Relaxed structures from a DFT study of these cases:
- a 2-atom Ag cluster on α-cristobalite SiO2(101) with 2.4 OSiMe3 and 2.4 OH per nm²
- a single Ag adatom on α-cristobalite SiO2(101) with 2.4 OSiMe3 and 2.4 OH per nm²
- a 3-atom Ag cluster on α-cristobalite SiO2(101) with 2.4 OSiMe3 and 2.4 OH per nm²
- a 4-atom Ag cluster on α-cristobalite SiO2(101) with 2.4 OSiMe3 and 2.4 OH per nm²
- a 5-atom Ag cluster on α-cristobalite SiO2(101) with 2.4 OSiMe3 and 2.4 OH per nm²
- a 6-atom Ag cluster on α-cristobalite SiO2(101) with 2.4 OSiMe3 and 2.4 OH per nm²

They can include metastable forms and reference structures, such as a clean host or a free molecule. Learned potentials proposed many of the starting structures, and made any amorphous part.

A slab (Ag6C12H48O64Si36), relaxed in r2SCAN+rVV10 with the first 40 atoms held:
166
Lattice="12.8567 0 0 -2.0524 12.6918 0 0 0 30.6" pbc="T T F"
H 7.08 2.814 2
H 3.353 5.987 2
H -0.375 9.16 2
H 8.755 12.333 2
H 1.73 0.184 2.474
H 10.859 3.357 2.474
H 7.132 6.53 2.474
H 3.405 9.703 2.474
O 5.86 1.102 3.332
O 2.133 4.275 3.332
O 11.262 7.448 3.332
O 7.535 10.621 3.332
Si 6.589 2.542 3.355
Si 2.862 5.715 3.355
Si -0.866 8.888 3.355
Si 8.264 12.061 3.355
Si 2.254 0.294 3.843
O 9.266 0.518 3.774
Si 11.383 3.467 3.843
O 5.539 3.691 3.774
Si 7.656 6.64 3.843
O 1.812 6.864 3.774
Si 3.929 9.813 3.843
O 10.942 10.037 3.774
O 0 2.816 3.898
O 9.129 5.989 3.898
O 5.402 9.162 3.898
O 1.675 12.335 3.898
Si 5.232 0.017 4.345
O 2.383 1.84 4.29
Si 1.505 3.19 4.345
O 11.512 5.013 4.29
Si 10.634 6.363 4.345
O 7.785 8.186 4.29
Si 6.907 9.536 4.345
O 4.058 11.358 4.29
O 7.806 2.577 4.414
O 4.078 5.75 4.414
O 0.351 8.923 4.414
O 9.48 12.096 4.414
Si 9.105 1.717 4.84
Si 5.383 4.894 4.849
Si 1.646 8.066 4.839
Si 10.775 11.236 4.841
O 10.407 2.673 4.867
O 6.681 5.854 4.863
O 2.954 9.016 4.867
O -0.773 12.186 4.868
O 5.252 0.645 5.838
O 1.543 3.819 5.841
O 10.665 7.013 5.821
O 6.928 10.166 5.843
O 8.917 1.074 6.306
O 5.256 4.302 6.343
O 1.414 7.468 6.316
O 10.547 10.616 6.316
O 0.486 1.909 7.237
O 2.138 11.411 7.24
Si 4.837 0.197 7.335
Si 1.135 3.386 7.348
O 9.669 5.09 7.273
Si 10.279 6.585 7.327
O 5.921 8.235 7.272
Si 6.535 9.726 7.348
O 3.654 6.94 7.594
O 11.132 0.517 7.705
Si 9.639 1.128 7.749
Si 2.158 7.515 7.746
O -0.097 10.051 7.657
Si 5.905 4.354 7.826
Si -1.586 10.666 7.754
O 7.433 3.842 7.862
O 9.184 7.611 7.917
O 3.736 1.194 7.964
O 0.054 4.423 7.959
O 5.426 10.716 7.991
Si 1.376 10.39 8.239
O 6.137 0.247 8.29
Si 12.614 0.889 8.261
O 9.74 2.65 8.26
O 2.43 3.423 8.313
Si 8.965 4.063 8.311
O 11.595 6.667 8.252
Si 5.096 7.249 8.258
O 2.241 9.028 8.318
O 7.823 9.803 8.319
O -1.458 12.184 8.301
O 5.887 5.858 8.421
O 5.037 3.366 8.748
O 8.743 0.233 8.757
Si -0.055 5.768 8.846
O 1.33 6.603 8.781
O 10.405 9.787 8.811
Si 3.659 2.532 8.874
Si 9.035 8.896 8.885
Si 5.316 12.072 8.871
O -0.223 1.652 9.68
O 4.95 7.902 9.737
O 1.309 10.967 9.749
O 9.049 4.641 9.825
H 4.583 8.791 9.785
H 0.69 11.676 9.967
H 9.906 4.567 10.261
H 12.225 1.202 10.442
O 3.462 2.148 10.425
O -0.363 5.464 10.397
O 8.79 8.467 10.401
O 5.068 11.722 10.424
H -0.103 8.537 10.452
H 6.352 2.105 10.557
H 3.652 5.275 10.572
Ag 8.407 12.1 10.846
H 11.057 8.196 10.856
H 8.033 1.8 10.984
H 6.886 6.164 11.105
Ag 10.885 10.918 11.114
H 0.839 3.682 11.233
H 5.137 4.535 11.171
C -0.777 8.167 11.231
C 6.998 1.713 11.347
C 4.091 4.735 11.415
H 4.186 0.08 11.498
H 2.152 6.955 11.603
H 6.696 10.217 11.616
Si -0.263 6.451 11.743
Si 3.222 3.125 11.766
H 5.681 8.779 11.788
Si 4.604 12.613 11.763
Si 8.077 8.165 11.878
H 2.664 11.128 11.908
C 1.394 3.194 12.032
H 8.332 5.667 11.971
C 7.524 6.396 11.96
H 1.046 2.156 12.089
H -0.692 8.847 12.086
C 6.599 9.256 12.128
C 2.82 12.188 12.116
H 6.903 2.368 12.216
H 4.075 5.404 12.276
Ag 10.102 1.574 12.438
C 1.467 6.64 12.393
H 10.436 5.657 12.695
Ag -0.087 12.051 12.693
Ag 12.296 0.13 12.822
H 1.868 5.742 12.857
H 6.926 6.26 12.867
H 1.139 3.658 12.987
C 11.484 5.65 13.001
H 11.778 4.602 13.13
H 1.453 7.431 13.15
H 10.219 7.994 13.179
C 9.299 8.573 13.223
H 6.503 9.466 13.195
H 9.566 9.636 13.203
H 6.618 12.092 13.19
H 2.612 12.377 13.173
H 4.99 2.132 13.273
C 3.934 2.393 13.325
C 5.534 12.151 13.308
H 3.368 1.516 13.652
H 5.179 11.204 13.716
H 11.546 6.138 13.976
H 7.378 0.237 14.052
H 3.819 3.152 14.106
H 8.828 8.374 14.19
Ag 11.756 2.143 14.463

A slab (Ag6C12H48O64Si36), relaxed in PBEsol with the first 40 atoms held:
166
Lattice="12.8567 0 0 -2.0524 12.6918 0 0 0 30.6" pbc="T T F"
H 7.08 2.814 2
H 3.353 5.987 2
H -0.375 9.16 2
H 8.755 12.333 2
H 1.73 0.184 2.474
H 10.859 3.357 2.474
H 7.132 6.53 2.474
H 3.405 9.703 2.474
O 5.86 1.102 3.332
O 2.133 4.275 3.332
O 11.262 7.448 3.332
O 7.535 10.621 3.332
Si 6.589 2.542 3.355
Si 2.862 5.715 3.355
Si -0.866 8.888 3.355
Si 8.264 12.061 3.355
Si 2.254 0.294 3.843
O 9.266 0.518 3.774
Si 11.383 3.467 3.843
O 5.539 3.691 3.774
Si 7.656 6.64 3.843
O 1.812 6.864 3.774
Si 3.929 9.813 3.843
O 10.942 10.037 3.774
O 0 2.816 3.898
O 9.129 5.989 3.898
O 5.402 9.162 3.898
O 1.675 12.335 3.898
Si 5.232 0.017 4.345
O 2.383 1.84 4.29
Si 1.505 3.19 4.345
O 11.512 5.013 4.29
Si 10.634 6.363 4.345
O 7.785 8.186 4.29
Si 6.907 9.536 4.345
O 4.058 11.358 4.29
O 7.806 2.577 4.414
O 4.078 5.75 4.414
O 0.351 8.923 4.414
O 9.48 12.096 4.414
Si 1.65 8.069 4.849
Si 9.105 1.72 4.851
O 10.417 2.671 4.883
Si 5.378 4.89 4.862
O 6.688 5.845 4.882
O 2.965 9.015 4.882
Si 10.781 11.234 4.866
O -0.768 12.192 4.882
O 5.302 0.628 5.849
O 10.686 6.988 5.843
O 1.511 3.793 5.866
O 6.948 10.143 5.859
O 8.87 1.129 6.338
O 1.403 7.5 6.341
O 5.172 4.306 6.36
O 10.585 10.645 6.366
O 2.145 11.385 7.238
Si 4.861 0.17 7.34
O 0.484 1.877 7.336
O 9.633 5.046 7.26
Si 10.272 6.535 7.342
O 5.916 8.197 7.285
Si 1.127 3.363 7.388
Si 6.533 9.694 7.362
O 3.635 6.947 7.629
O 11.086 0.572 7.68
Si 9.585 1.161 7.791
O 7.37 3.785 7.756
Si 5.849 4.327 7.838
Si 2.137 7.534 7.783
O -0.097 10.104 7.804
O 3.739 1.193 7.902
O 9.147 7.548 7.924
Si -1.611 10.675 7.854
O 0.028 4.366 8.049
O 5.41 10.699 7.965
Si 12.536 0.884 8.342
O 2.431 3.421 8.348
Si 8.867 4.072 8.314
O 11.555 6.603 8.325
Si 5.085 7.232 8.296
Si 1.403 10.433 8.332
O 6.119 0.209 8.361
O 9.667 2.665 8.403
O 2.218 9.029 8.423
O 7.799 9.756 8.372
O 5.878 5.83 8.465
O -1.559 12.18 8.461
O 8.731 0.229 8.794
O 5.011 3.358 8.825
O 1.312 6.586 8.791
O 10.377 9.733 8.847
Si 3.644 2.483 8.886
Si -0.064 5.737 8.921
Si 9.026 8.839 8.904
Si 5.328 12.03 8.9
O 8.889 4.68 9.823
O 4.956 7.878 9.788
H 4.532 8.754 9.837
O 1.447 11.085 9.823
O 12.422 1.481 9.853
H 12.053 2.375 9.949
H 1.152 12.007 9.928
H 8.532 5.574 9.957
O 3.384 1.935 10.38
O 8.766 8.309 10.401
O 5.157 11.606 10.449
O -0.276 5.444 10.497
H 0.191 8.57 10.494
H 11.347 8.289 10.929
H 7.673 2.071 10.972
H 5.955 1.615 11.114
C -0.476 8.209 11.294
H 4.045 4.824 11.368
H 2.459 6.745 11.358
H 9.871 0.144 11.504
H 0.986 3.681 11.491
C 6.939 1.542 11.602
H 6.392 9.815 11.635
Si 0.014 6.485 11.795
Si 3.176 2.549 11.935
H 5.338 3.74 11.943
H 7.281 5.901 11.882
H 5.817 8.167 11.925
Si 5.398 12.465 11.877
Si 8.286 8.166 11.985
H 0.776 2.013 12.081
C 4.288 4.034 12.095
H -0.355 8.904 12.141
C 1.376 2.929 12.193
H 9.033 5.755 12.186
C 1.824 6.522 12.23
C 6.586 8.906 12.225
C 7.207 12.457 12.339
C 8.139 6.357 12.407
H 6.885 2.08 12.565
H 7.589 11.467 12.626
H 2.166 5.577 12.68
H 9.68 10.076 12.745
H 3.306 11.515 12.808
H 3.105 0.282 12.963
H 1.99 7.321 12.975
H 4.208 4.477 13.107
H 10.822 5.87 13.109
H 10.466 8.529 13.142
C 9.497 9.046 13.092
H 9.414 0.443 13.195
H 4.725 1.01 13.155
C 3.647 1.222 13.15
H 1.241 3.31 13.223
C 11.912 5.819 13.246
C 4.348 11.601 13.152
H 6.495 9.188 13.299
H 4.721 10.581 13.345
H -0.672 4.765 13.422
H 7.923 6.264 13.49
Ag 5.023 7.667 14.098
H 9.089 9.099 14.115
H 4.346 12.145 14.111
H 3.372 1.572 14.163
H -0.689 6.387 14.157
Ag 5.944 5.444 15.206
Ag 3.319 6.065 15.302
Ag 6.735 3.069 16.031
Ag 4.155 3.587 16.09
Ag 1.603 4.211 16.087

A slab (Ag6C12H48O64Si36), relaxed in rev-vdW-DF2 with the first 40 atoms held:
166
Lattice="12.8567 0 0 -2.0524 12.6918 0 0 0 30.6" pbc="T T F"
H 7.08 2.814 2
H 3.353 5.987 2
H -0.375 9.16 2
H 8.755 12.333 2
H 1.73 0.184 2.474
H 10.859 3.357 2.474
H 7.132 6.53 2.474
H 3.405 9.703 2.474
O 5.86 1.102 3.332
O 2.133 4.275 3.332
O 11.262 7.448 3.332
O 7.535 10.621 3.332
Si 6.589 2.542 3.355
Si 2.862 5.715 3.355
Si -0.866 8.888 3.355
Si 8.264 12.061 3.355
Si 2.254 0.294 3.843
O 9.266 0.518 3.774
Si 11.383 3.467 3.843
O 5.539 3.691 3.774
Si 7.656 6.64 3.843
O 1.812 6.864 3.774
Si 3.929 9.813 3.843
O 10.942 10.037 3.774
O 0 2.816 3.898
O 9.129 5.989 3.898
O 5.402 9.162 3.898
O 1.675 12.335 3.898
Si 5.232 0.017 4.345
O 2.383 1.84 4.29
Si 1.505 3.19 4.345
O 11.512 5.013 4.29
Si 10.634 6.363 4.345
O 7.785 8.186 4.29
Si 6.907 9.536 4.345
O 4.058 11.358 4.29
O 7.806 2.577 4.414
O 4.078 5.75 4.414
O 0.351 8.923 4.414
O 9.48 12.096 4.414
Si 9.104 1.718 4.855
O 10.418 2.671 4.893
Si 5.377 4.888 4.867
O 6.689 5.846 4.893
Si 1.649 8.066 4.856
O 2.966 9.015 4.892
Si 10.779 11.231 4.873
O -0.766 12.192 4.891
O 5.298 0.639 5.847
O 10.683 7.006 5.839
O 1.509 3.809 5.864
O 6.939 10.153 5.861
O 8.865 1.105 6.335
O 1.402 7.477 6.345
O 5.169 4.283 6.361
O 10.584 10.626 6.37
O 9.594 5.074 7.246
O 2.112 11.406 7.249
Si 4.828 0.198 7.337
O 0.459 1.895 7.329
Si 10.235 6.568 7.335
O 5.867 8.224 7.288
Si 1.097 3.388 7.383
Si 6.494 9.722 7.365
O 11.086 0.523 7.68
O 3.627 6.889 7.657
Si 9.593 1.145 7.784
O 7.371 3.729 7.765
Si 5.857 4.31 7.837
Si 2.135 7.512 7.791
O -0.103 10.06 7.829
O 3.697 1.237 7.864
O 9.103 7.594 7.889
Si -1.612 10.661 7.862
O 5.365 10.74 7.95
O -0.019 4.396 8.018
Si 12.54 0.871 8.333
Si 8.875 4.055 8.297
O 11.508 6.637 8.337
Si 5.086 7.213 8.299
Si 1.404 10.416 8.338
O 6.079 0.256 8.373
O 9.72 2.667 8.356
O 2.39 3.46 8.367
O 5.929 5.829 8.434
O 2.251 9.024 8.4
O 7.746 9.786 8.399
O -1.519 12.183 8.439
O 8.708 0.256 8.802
O 4.986 3.379 8.838
O 1.275 6.601 8.809
Si 3.61 2.508 8.877
Si -0.11 5.755 8.917
Si 8.984 8.861 8.909
O 10.339 9.758 8.862
Si 5.291 12.066 8.899
O 8.909 4.647 9.817
O 4.965 7.826 9.809
O 1.457 11.052 9.842
O 12.417 1.462 9.85
H 4.51 8.682 9.9
H 12 2.333 9.962
H 8.453 5.487 9.988
H 1.114 11.953 9.976
O 3.355 1.942 10.37
O 8.732 8.3 10.398
O -0.33 5.444 10.491
H 0.1 8.582 10.503
O 5.121 11.658 10.456
H 7.724 2.149 10.893
H 11.25 8.29 10.897
H 6.005 1.716 11.037
H 3.935 4.873 11.264
C -0.583 8.218 11.285
H 9.902 0.179 11.397
H 0.916 3.64 11.445
H 2.365 6.759 11.413
C 6.983 1.643 11.533
H 6.368 9.828 11.468
H 7.051 5.932 11.712
Si -0.089 6.491 11.798
Si 3.143 2.592 11.912
H 5.273 3.863 11.858
Si 5.426 12.559 11.851
C 4.217 4.122 12.018
Si 8.172 8.14 11.96
H 5.704 8.291 12.048
H 0.757 1.998 12.115
H -0.489 8.913 12.135
C 1.331 2.935 12.179
H 8.768 5.682 12.153
C 6.53 9.005 12.177
C 7.892 6.325 12.308
C 1.715 6.567 12.28
C 7.255 12.537 12.262
H 6.932 2.207 12.479
H 7.626 11.551 12.571
H 2.064 5.656 12.782
H 3.248 0.3 12.859
H 9.666 9.92 12.855
H 3.356 11.622 12.858
H 4.133 4.598 13.01
H 10.691 5.746 12.979
H 1.851 7.407 12.983
H 9.504 0.549 13.087
C 3.656 1.284 13.142
C 9.403 8.892 13.15
H 4.743 1.194 13.242
H 1.189 3.358 13.188
C 11.763 5.793 13.212
H 10.332 8.314 13.226
H 6.494 9.425 13.198
C 4.396 11.752 13.192
H -0.756 4.773 13.445
H 7.591 6.217 13.368
H 4.792 10.757 13.443
H 3.248 1.534 14.135
H -0.967 6.405 14.118
H 4.386 12.354 14.114
H 8.95 8.935 14.153
Ag 4.773 8.072 14.582
Ag 5.837 5.693 15.236
Ag 6.76 3.202 15.616
Ag 3.146 6.192 15.561
Ag 4.143 3.633 15.992
Ag 1.528 4.15 16.199

A slab (Ag6C12H48O64Si36), relaxed in PBEsol with the first 40 atoms held:
166
Lattice="12.8567 0 0 -2.0524 12.6918 0 0 0 30.6" pbc="T T F"
H 7.08 2.814 2
H 3.353 5.987 2
H -0.375 9.16 2
H 8.755 12.333 2
H 1.73 0.184 2.474
H 10.859 3.357 2.474
H 7.132 6.53 2.474
H 3.405 9.703 2.474
O 5.86 1.102 3.332
O 2.133 4.275 3.332
O 11.262 7.448 3.332
O 7.535 10.621 3.332
Si 6.589 2.542 3.355
Si 2.862 5.715 3.355
Si -0.866 8.888 3.355
Si 8.264 12.061 3.355
Si 2.254 0.294 3.843
O 9.266 0.518 3.774
Si 11.383 3.467 3.843
O 5.539 3.691 3.774
Si 7.656 6.64 3.843
O 1.812 6.864 3.774
Si 3.929 9.813 3.843
O 10.942 10.037 3.774
O 0 2.816 3.898
O 9.129 5.989 3.898
O 5.402 9.162 3.898
O 1.675 12.335 3.898
Si 5.232 0.017 4.345
O 2.383 1.84 4.29
Si 1.505 3.19 4.345
O 11.512 5.013 4.29
Si 10.634 6.363 4.345
O 7.785 8.186 4.29
Si 6.907 9.536 4.345
O 4.058 11.358 4.29
O 7.806 2.577 4.414
O 4.078 5.75 4.414
O 0.351 8.923 4.414
O 9.48 12.096 4.414
Si 1.65 8.069 4.847
Si 9.106 1.714 4.858
O 10.41 2.678 4.884
Si 5.376 4.891 4.861
O 6.69 5.841 4.882
O 2.965 9.016 4.881
Si 10.777 11.233 4.861
O -0.767 12.185 4.883
O 1.523 3.845 5.841
O 7.013 10.157 5.845
O 5.295 0.626 5.853
O 10.653 6.978 5.853
O 8.912 1.083 6.339
O 1.395 7.511 6.341
O 5.155 4.319 6.364
O 10.553 10.629 6.356
O 0.375 1.962 7.185
O 5.928 8.225 7.232
O 2.03 11.442 7.223
Si 4.807 0.201 7.341
Si 1.069 3.424 7.348
Si 6.532 9.726 7.329
O 9.548 5.157 7.389
Si 10.255 6.619 7.381
O 3.632 7.004 7.622
O 11.068 0.554 7.844
Si 9.561 1.143 7.827
O 7.313 3.805 7.798
Si 2.131 7.58 7.78
O -0.16 10.066 7.821
Si -1.633 10.734 7.83
O 5.379 10.755 7.814
O 3.719 1.264 7.889
Si 5.796 4.373 7.855
O 0.003 4.475 7.98
O 9.192 7.703 7.954
Si 12.577 0.972 8.296
O 9.628 2.679 8.339
O 2.349 3.437 8.34
Si 8.815 4.067 8.332
O 11.548 6.686 8.345
Si 5.087 7.299 8.271
Si 1.34 10.458 8.319
O -1.474 12.271 8.322
O 6.041 0.19 8.394
O 2.201 9.085 8.395
O 7.728 9.81 8.422
O 5.856 5.883 8.457
O 8.645 0.249 8.822
O 1.312 6.645 8.802
Si 3.578 2.536 8.89
O 4.929 3.443 8.853
Si -0.069 5.8 8.917
O 10.299 9.942 8.929
Si 5.269 11.996 8.861
Si 8.99 8.952 8.972
O -0.136 1.789 9.682
O 4.983 7.983 9.741
H 4.731 8.922 9.807
O 1.355 11.122 9.808
O 8.841 4.527 9.911
H 1.021 12.033 9.9
H 8.553 5.421 10.162
O 5.091 11.362 10.334
O 3.322 1.984 10.381
H 12.384 1.355 10.507
O -0.279 5.537 10.499
O 8.766 8.44 10.479
H 0.072 8.684 10.482
H 2.514 6.901 11.137
H 11.307 8.3 11.108
Ag 10.294 11.427 11.068
H 5.729 1.276 11.154
C -0.475 8.281 11.349
H 1.002 3.77 11.374
H 7.464 1.533 11.537
Ag 10.578 0.66 11.679
Ag 9.745 3.188 11.669
H 4.238 4.646 11.736
C 6.539 1.009 11.849
Si 0.121 6.564 11.78
H 5.957 7.463 11.791
H 9.736 5.918 11.947
H 2.548 10.88 11.943
Si 4.83 11.876 11.914
Si 3.068 2.465 11.972
H 7.965 5.558 12.025
H 6.157 9.209 12.023
C 1.963 6.632 12.052
Si 8.354 8.037 12.054
C 1.345 3.117 12.19
H -0.298 8.971 12.191
H 0.63 2.275 12.263
H 5.369 3.383 12.275
C 6.53 8.225 12.337
H 7.26 11.452 12.277
C 4.343 3.765 12.39
H 2.354 5.677 12.431
C 8.765 6.236 12.365
H 3.782 9.756 12.573
C 3.453 10.809 12.567
H 2.437 0.207 12.712
H 2.175 7.405 12.811
H 6.285 1.388 12.852
C 6.38 11.626 12.932
H 4.189 0.444 12.978
C 3.208 0.937 13.025
H 1.275 3.666 13.144
H 11.77 4.864 13.152
H 10.402 8.905 13.193
H 9.132 10.15 13.151
C -0.711 5.894 13.316
C 9.316 9.067 13.268
Ag 12.592 0.033 13.357
H 4.217 4.105 13.431
H 6.33 8.11 13.415
H 8.834 6.091 13.456
H 6.588 12.53 13.531
H 11.294 6.515 13.631
H 6.327 10.77 13.622
H 3.194 11.08 13.603
Ag 11.021 2.271 13.785
H 2.994 1.191 14.077
H 0.004 5.857 14.153
H 9.001 8.783 14.288
Ag 12.514 1.226 15.703

A slab (Ag6C12H48O64Si36), relaxed in rev-vdW-DF2 with the first 40 atoms held:
166
Lattice="12.8567 0 0 -2.0524 12.6918 0 0 0 30.6" pbc="T T F"
H 7.08 2.814 2
H 3.353 5.987 2
H -0.375 9.16 2
H 8.755 12.333 2
H 1.73 0.184 2.474
H 10.859 3.357 2.474
H 7.132 6.53 2.474
H 3.405 9.703 2.474
O 5.86 1.102 3.332
O 2.133 4.275 3.332
O 11.262 7.448 3.332
O 7.535 10.621 3.332
Si 6.589 2.542 3.355
Si 2.862 5.715 3.355
Si -0.866 8.888 3.355
Si 8.264 12.061 3.355
Si 2.254 0.294 3.843
O 9.266 0.518 3.774
Si 11.383 3.467 3.843
O 5.539 3.691 3.774
Si 7.656 6.64 3.843
O 1.812 6.864 3.774
Si 3.929 9.813 3.843
O 10.942 10.037 3.774
O 0 2.816 3.898
O 9.129 5.989 3.898
O 5.402 9.162 3.898
O 1.675 12.335 3.898
Si 5.232 0.017 4.345
O 2.383 1.84 4.29
Si 1.505 3.19 4.345
O 11.512 5.013 4.29
Si 10.634 6.363 4.345
O 7.785 8.186 4.29
Si 6.907 9.536 4.345
O 4.058 11.358 4.29
O 7.806 2.577 4.414
O 4.078 5.75 4.414
O 0.351 8.923 4.414
O 9.48 12.096 4.414
Si 9.106 1.711 4.865
O 10.412 2.677 4.894
Si 5.375 4.888 4.866
O 6.691 5.841 4.893
Si 1.648 8.067 4.852
O 2.966 9.015 4.891
Si 10.775 11.229 4.867
O -0.766 12.184 4.893
O 1.522 3.85 5.846
O 10.658 7.003 5.847
O 7.011 10.157 5.849
O 5.295 0.631 5.856
O 8.916 1.065 6.344
O 1.385 7.489 6.34
O 5.149 4.293 6.361
O 10.539 10.603 6.353
O 0.402 1.926 7.166
O 5.913 8.207 7.218
O 2.05 11.408 7.21
Si 4.803 0.182 7.339
O 9.559 5.116 7.299
Si 6.522 9.711 7.33
Si 1.068 3.406 7.35
Si 10.237 6.597 7.361
O 3.631 6.938 7.609
Si 9.578 1.116 7.831
O 7.331 3.753 7.774
Si 5.814 4.331 7.845
Si 2.133 7.533 7.777
O -0.149 10.01 7.789
Si -1.631 10.674 7.826
O 5.363 10.739 7.816
O 11.088 0.519 7.852
O 3.69 1.228 7.887
O -0.023 4.432 7.994
O 9.14 7.641 7.958
Si 12.611 0.928 8.281
O 9.664 2.659 8.339
Si 8.841 4.047 8.286
O 11.52 6.657 8.347
Si 5.09 7.254 8.254
Si 1.348 10.416 8.299
O -1.458 12.214 8.326
O 6.037 0.187 8.401
O 2.349 3.425 8.352
O 5.89 5.849 8.443
O 2.222 9.045 8.394
O 7.716 9.786 8.432
O 8.652 0.228 8.827
O 4.945 3.399 8.842
O 1.297 6.604 8.794
Si 3.578 2.507 8.889
Si -0.095 5.77 8.922
O 10.307 9.861 8.91
Si 5.265 11.982 8.866
Si 8.972 8.905 8.977
O -0.074 1.763 9.661
O 4.97 7.933 9.729
O 8.886 4.571 9.847
H 4.64 8.846 9.803
O 1.338 11.092 9.789
H 0.974 11.992 9.878
H 8.526 5.447 10.068
O 5.085 11.353 10.346
O 3.35 1.961 10.393
H 0.015 8.693 10.433
H 12.497 1.34 10.504
O -0.302 5.537 10.514
O 8.739 8.389 10.487
H 5.778 1.359 11.046
H 2.492 6.934 11.098
H 11.255 8.297 11.056
H 7.548 1.518 11.228
Ag 10.573 11.37 11.243
H 1.051 3.793 11.34
C -0.532 8.304 11.304
H 4.233 4.8 11.419
Ag 9.852 3.113 11.609
Ag 10.743 0.575 11.73
C 6.632 1.106 11.69
Si 0.098 6.601 11.772
H 6.108 9.257 11.823
Si 3.174 2.596 11.946
H 7.747 5.559 11.944
H 5.83 7.51 11.906
Si 4.805 11.956 11.897
H 5.448 3.63 11.976
C 1.947 6.732 12.031
H 2.447 11.124 11.959
C 4.421 3.988 12.139
H 9.523 5.818 12.055
Si 8.257 8.015 12.055
H -0.367 9.013 12.133
C 1.426 3.183 12.171
H 0.755 2.314 12.277
C 6.438 8.331 12.307
C 8.539 6.188 12.38
H 7.209 11.472 12.395
H 2.372 5.834 12.495
H 3.613 9.914 12.542
C 3.354 10.986 12.562
H 6.515 1.613 12.66
H 2.133 7.579 12.714
H 2.811 0.349 12.918
C 6.301 11.666 12.996
H 1.342 3.759 13.107
C 3.442 1.218 13.179
H 4.366 4.418 13.152
H 10.334 8.8 13.236
H 9.088 10.065 13.237
H 4.48 0.879 13.265
H 12.069 4.859 13.318
C -0.7 5.958 13.341
C 9.252 8.98 13.308
H 6.24 8.414 13.388
H 8.484 6.03 13.47
H 11.154 6.371 13.515
Ag 12.717 0.017 13.555
H 3.134 11.254 13.606
H 6.495 12.559 13.611
H 6.175 10.81 13.673
Ag 11.026 2.257 13.855
H 3.11 1.565 14.172
H -0.076 6.227 14.208
H 8.927 8.66 14.312
Ag 12.55 1.337 15.866
